r²SCAN+rVV10 predicts that the (001) surface of La3SbP2 (space group Immm) has a workfunction of 3.7 eV.